Simulation summary

Pt₄GaSi in P4/mmm, Zn_Ga, substitution level 1/4 by GGA-PBEsol => density of states within about 0.4 eV of the Fermi level 0.218 states/eV per atom
La₆IrCo in P1̄ by HSE => density of states within about 0.4 eV of the Fermi level 0.825 states/eV per atom
ScZrP₂ in R3̄m, Ti_Zr, substitution level 1/7 by r2SCAN+SOC => density of states within about 0.4 eV of the Fermi level 0.376 states/eV per atom
Zr₅P₂Se₄ in C2/m by HSE12s => density of states within about 0.4 eV of the Fermi level 0.288 states/eV per atom
Pd₂Cu₂Sn in C2/m by HSE => density of states within about 0.4 eV of the Fermi level 0.292 states/eV per atom
ZrPdIn₅ in P4/mmm, neutral Zr_Pd, supercell of 28 atoms by AM05 => density of states within about 0.4 eV of the Fermi level 0.494 states/eV per atom
TiRuAl₅ in P4/mmm, Nb_Ti, substitution level 1/4 by GGA-PBEsol => density of states within about 0.4 eV of the Fermi level 0.433 states/eV per atom
TaSn₃S₆Se₂, atomically thin sheet by HSEsol => density of states within about 0.4 eV of the Fermi level 0.125 states/eV per atom
USbTe in P4/nmm, Mo substituting for U, 1 in 8 by GGA-PBEsol => density of states within about 0.4 eV of the Fermi level 1.929 states/eV per atom, spin polarisation near the Fermi level 80.54 %, net spin moment of the cell 19.53 μB, largest spin moment on one atom 2.347 μB
Mg₈LaZn₄ in I4/mmm, Al_Zn (site 1 of 2), substitution level 1/16 by r²SCAN (remark: doubtful) => density of states within about 0.4 eV of the Fermi level 0.306 states/eV per atom
ordered ScSe₀.₅S₀.₅ in P6₃/mmc, (112̄0) facet, slab thickness = 3.7 Å by r²SCAN => density of states within about 0.4 eV of the Fermi level 0.640 states/eV per atom
Hf₄S₃Se₃Te₂ in Cm, Cl_Se (site 2 of 3), substitution level 1/6 by r2SCAN+D3(BJ) => density of states within about 0.4 eV of the Fermi level 0.256 states/eV per atom